Si at the fcc Cu Σ27(115)[1-10] symmetric tilt grain boundary, 1.00 nm² per solute atom
functional: r2SCAN meta-GGA
remark: only its sign was checked against measurements
solute-induced change in the work of separation per solute atom in the Rice-Wang model, lowest-energy site on either fracture surface (negative = embrittling): -0.28 eV
Δ(2γ_int), solute at its most stable site on either fracture surface: -0.05 J/m2

Ru-site Mo at the commensurate RuAl(110)/TaN(0001) heterointerface, with TaN in the WC structure type and Ta-terminated, one solute per 1.51 nm² of interface, lattice-matched at 6:10 surface cells with a 24.7° twist, mismatch strain of 1.6% and -0.5% taken up by TaN
functional: RPBE
remark: the same calculation in r2SCAN missed its lab check; an idealized interface, with no sites tried inside the TaN; the conductor would break within itself first
solute-induced change in the work of separation per solute atom in the Rice-Wang model, solute on the RuAl side after fracture (negative = embrittling): -0.74 eV

B on the Si site at the tetragonal MoSi₂(110)/TiN(001) coincidence interface, one solute per 1.06 nm² of interface, lattice-matched at 6:12 surface cells with a 1.7° twist, mismatch strain of 2.7% and -3.8% taken up by TiN
functional: r2SCAN meta-GGA
remark: this method missed its lab check; an idealized interface, with no sites tried inside the TiN
solute-induced change in the work of separation per solute atom in the Rice-Wang model, solute on the TiN side after fracture (negative = embrittling): 2.10 eV
W_sep(segregated) − W_sep(clean) per unit area, solute on the TiN fracture surface: 0.32 J/m2

atom of copper replacing aluminum at the coincidence interface joining the (111) face of Al₃Sc to the (0001) face of titanium, interfacial solute density of one atom per 0.87 nm², 1:4 surface cells in coincidence at 0°, titanium layer strained by -1.6% and -1.6%
functional: RPBE
remark: the same calculation in r2SCAN missed its lab check; an idealized interface, with no sites tried inside the Ti; the conductor would break within itself first
solute-induced change in the work of separation per solute atom in the Rice-Wang model, solute on the Al₃Sc side after fracture (negative = embrittling): 0.21 eV